Ag$_2$HgSiSe$_3$Te (#8), (010)-oriented surface, film thickness 16.7 Å | HSE06 | mean distance to the closest neighbouring atom 2.445 Å | height difference between the highest and lowest nuclei in the film 16.47 Å | shortest interatomic distance 2.208 Å
ZrTi$_2$Sn$_2$S$_{10}$ (#12), nanosheet, 1 layer thick | r²SCAN+D3(BJ) | mean distance to the closest neighbouring atom 2.462 Å | thickness excluding van der Waals radii 3.056 Å | lattice parameter along the a axis 3.570 Å | unit-cell edge length b 31.18 Å
Nb5Se4 (I4/m), (001) surface, 5.1 Å film | r2SCAN | mean distance to the closest neighbouring atom 2.608 Å | height difference between the highest and lowest nuclei in the film 3.781 Å | shortest interatomic distance 2.542 Å
B$_4$P$_3$As (#156), (11$\bar{2}$0)-oriented surface, film thickness 6.5 Å | HSE06 | mean distance to the closest neighbouring atom 1.907 Å | height difference between the highest and lowest nuclei in the film 5.349 Å | shortest interatomic distance 1.856 Å
ZrS2Br2 (C2/m), sheet, 2 layers | HSE06+D3 | mean distance to the closest neighbouring atom 2.417 Å | thickness excluding van der Waals radii 10.68 Å | mean interlayer distance 6.735 Å
CdZn$_4$S$_4$Se (#119), (100)-oriented surface, film thickness 5.8 Å | HSE06 | mean distance to the closest neighbouring atom 2.337 Å | height difference between the highest and lowest nuclei in the film 4.307 Å | shortest interatomic distance 2.281 Å
TiNb$_2$Mo (#216), (110)-oriented surface, film thickness 6.8 Å | r2SCAN | mean distance to the closest neighbouring atom 2.727 Å | height difference between the highest and lowest nuclei in the film 4.667 Å | shortest interatomic distance 2.694 Å
CaMgLa$_2$ (#99), (110)-oriented surface, film thickness 10.4 Å | r2SCAN | mean distance to the closest neighbouring atom 3.382 Å | height difference between the highest and lowest nuclei in the film 8.110 Å | shortest interatomic distance 3.326 Å